Calculated properties

Compound & Space group & Theory & Remark & Result \\
\hline
AgCu$_{2}$AlO$_{4}$ & I-42m & PBEsol & - & single-crystal elastic constant C13 116.3 GPa; single-crystal elastic constant C33 104.9 GPa; single-crystal elastic constant C44 18.74 GPa; maximum local spin moment 0.590 μ_B; isotropic Poisson ratio (VRH) 0.401; polycrystalline longitudinal elastic wave velocity v$_{l}$ 5.195 km/s \\
InAl$_{4}$P$_{2}$As$_{3}$ & R3m & PBEsol & - & single-crystal elastic constant C13 39.93 GPa; single-crystal elastic constant C33 143.4 GPa; single-crystal elastic constant C44 33.43 GPa; isotropic Poisson ratio (VRH) 0.277; Vickers hardness (empirical model) 5.802 GPa; polycrystalline longitudinal elastic wave velocity v$_{l}$ 5.799 km/s \\
Ni$_{4}$Ag & R-3m & r2SCAN & - & single-crystal elastic constant C13 101.4 GPa; single-crystal elastic constant C33 301.0 GPa; single-crystal elastic constant C44 56.29 GPa; maximum local spin moment 0.836 μ_B; isotropic Poisson ratio (VRH) 0.321; polycrystalline longitudinal elastic wave velocity v$_{l}$ 5.383 km/s \\
RbLi2F3 & I4/mmm & HSE06 & - & single-crystal elastic constant C13 16.21 GPa; single-crystal elastic constant C33 86.56 GPa; single-crystal elastic constant C44 19.12 GPa; isotropic Poisson ratio (VRH) 0.331 \\
Fe$_{2}$Ni$_{3}$Pt & P4/mmm & PBEsol & - & single-crystal elastic constant C13 181.3 GPa; single-crystal elastic constant C33 299.3 GPa; single-crystal elastic constant C44 127.9 GPa; maximum local spin moment 2.700 μ_B; isotropic Poisson ratio (VRH) 0.311; polycrystalline longitudinal elastic wave velocity v$_{l}$ 5.562 km/s \\
BaGd$_{2}$O$_{3}$ & P-3m1 & PBEsol & not the ground state & single-crystal elastic constant C13 78.82 GPa; single-crystal elastic constant C33 190.9 GPa; single-crystal elastic constant C44 82.24 GPa; maximum local spin moment 6.700 μ_B; isotropic Poisson ratio (VRH) 0.241; polycrystalline longitudinal elastic wave velocity v$_{l}$ 4.948 km/s \\
Cu$_{2}$Bi$_{2}$O$_{2}$SSe & P4mm & PBEsol+D3(BJ) & - & single-crystal elastic constant C13 80.35 GPa; single-crystal elastic constant C33 119.7 GPa; single-crystal elastic constant C44 48.73 GPa; isotropic Poisson ratio (VRH) 0.314 \\
CsIrS2 & R3m & PBEsol & - & single-crystal elastic constant C13 41.08 GPa; single-crystal elastic constant C33 109.9 GPa; single-crystal elastic constant C44 32.11 GPa; isotropic Poisson ratio (VRH) 0.272; polycrystalline longitudinal elastic wave velocity v$_{l}$ 4.250 km/s; S-wave velocity of the polycrystalline material 2.377 km/s \\
Rb$_{2}$CdF$_{2}$Cl$_{2}$ & I4/mmm & PBEsol & - & single-crystal elastic constant C13 11.04 GPa; single-crystal elastic constant C33 39.92 GPa; single-crystal elastic constant C44 6.12 GPa; isotropic Poisson ratio (VRH) 0.301; polycrystalline longitudinal elastic wave velocity v$_{l}$ 3.307 km/s; S-wave velocity of the polycrystalline material 1.765 km/s \\
LuNiF$_{6}$ & R-3 & PBEsol & - & single-crystal elastic constant C13 14.33 GPa; single-crystal elastic constant C33 70.05 GPa; single-crystal elastic constant C44 20.64 GPa; maximum local spin moment 0.823 μ_B; isotropic Poisson ratio (VRH) 0.118; polycrystalline longitudinal elastic wave velocity v$_{l}$ 2.587 km/s \\
BaIrNiAg & R3m & PBEsol & - & single-crystal elastic constant C13 40.97 GPa; single-crystal elastic constant C33 90.84 GPa; single-crystal elastic constant C44 13.59 GPa; directionally averaged bare plasma frequency 2.534 eV; Drude ħω_p (ab-plane component) 2.781 eV; intraband plasma frequency ω$_{p}$ (E ∥ c) 1.945 eV \\
Na$_{2}$Mg$_{2}$PSb & P4mm & BLYP & - & single-crystal elastic constant C13 16.04 GPa; single-crystal elastic constant C33 56.86 GPa; single-crystal elastic constant C44 9.34 GPa; isotropic Poisson ratio (VRH) 0.287; polycrystalline longitudinal elastic wave velocity v$_{l}$ 4.280 km/s; S-wave velocity of the polycrystalline material 2.341 km/s \\